Task: estimate the DFT-LDA result for Cu1 F6 Li1 Sr1 (P312, no. 149) (remark: doubtful).
Answer: hole eff. mass (directional harmonic avg.) 5.162 m0

Task: estimate the DFT (PBEsol) result for H4 La2 S2 Sr1 (I4/mmm, no. 139).
Answer: hole eff. mass (directional harmonic avg.) 0.415 m0, Hill-averaged shear modulus G$_{H}$ 44.71 GPa, Hill-averaged Young's modulus 109.8 GPa, stiffness matrix element C11 145.3 GPa and stiffness matrix element C12 46.62 GPa

Q: What does DFT (PBEsol) give for CaNbNO2 (P4mm)?
A: The hole eff. mass (directional harmonic avg.) is 0.616 m0, the Hill-averaged shear modulus G$_{H}$ is 45.72 GPa, the Hill-averaged Young's modulus is 119.2 GPa, the stiffness matrix element C11 is 251.2 GPa and the stiffness matrix element C12 is 62.55 GPa.

Task: estimate the DFT (r2SCAN) result for ordered LaBr$_{2}$I$_{0.5}$Cl$_{0.5}$ (Amm2, no. 38) (remark: doubtful).
Answer: hole eff. mass (directional harmonic avg.) 1.435 m0